At the r2SCAN level, La₆CuCd in P6̄, no. 174 shows an average volume per atom of 31.3 Å3/atom.
At the r2SCAN level, ordered SnTe₀.₂S₀.₈ in Cc, no. 9 shows an enthalpy of formation of -0.42 eV atom⁻¹.
At the r2SCAN+rVV10 level, Ag₂HgGeTe₄ in I4̄, no. 82 shows a calculated smallest direct band-gap energy Eg,dir of 0.10 eV.
According to r2SCAN, AcCdGa₃ in I4̄m2, no. 119 has a mass density of 8.06 g/cm^3, an energy relative to the most stable decomposition products of 23 meV atom⁻¹, a cohesive energy (E_coh) of 3.13 eV atom⁻¹ and a DOS at EF of 0.19 per eV per atom.
According to r2SCANh, LiGaTi₂O₆ in R3, no. 146 has a calculated smallest direct band-gap energy Eg,dir of 4.78 eV, a calculated band gap in the presence of spin-orbit coupling of 4.74 eV, a mass density of 4.55 g/cm^3 and an energy relative to the most stable decomposition products of 30 meV atom⁻¹.
At the PBE0, of the electrons alone, at long wavelengths level, α-CaSiO₃ in C2/c, no. 15 shows an optical birefringence of 0.037 and a refractive index n of 1.617. In experiments on CaSiO3 (wollastonite, P-1), the size of the birefringence is 0.0135 (single crystal, average value for the natural mineral) and the refractive index is 1.632 (at 589 nm, single listed value).
At the r2SCAN level, NaFeS₂ in C2/c, no. 15 shows a modulus of rigidity (G) of 13 GPa and a Young's modulus E of 33 GPa.
At the r2SCAN+rVV10 level, ordered Na₀.₅Li₀.₅InSeS in P3̄m1, no. 164 shows a magnetization M of 0.00 μB/atom.
According to r2SCAN, Zn3NiTi2O9 in P3c1 has a K0 of 202 GPa.
At the r2SCAN+D4 level, TiBr₂ in P6₃/mmc, no. 194 shows a mass density of 4.74 g/cm^3 and an energy relative to the most stable decomposition products of 50 meV atom⁻¹. Measurements on TiBr2 (CdI2 type, P-3m1) find a density of 4.66 g/cm³ (X-ray diffraction).
At the r2SCAN's bands fitted to HSE06's (with spin-orbit coupling) level, KSbS₂ in C2/c, no. 15 (temperature: 600, bands: hse06, doping: 21) shows a signed HSE06+SOC energy gap of the underlying bands (negative = overlap) of 2.13 eV.
According to G0W0@r2SCAN, ScInTe₃ in Cmc2₁, no. 36 has a G0W0 Fermi surface complexity factor for holes of 0.9, a G0W0 hole effective mass along the lightest direction of 0.35 m_0, a maximum directional hole effective mass (G₀W₀) of 0.75 m_0, an assured Fermi surface complexity factor for holes from G0W0 of 0.9 and an assured DOS mass md* for holes from G₀W₀ of 0.41 m_0.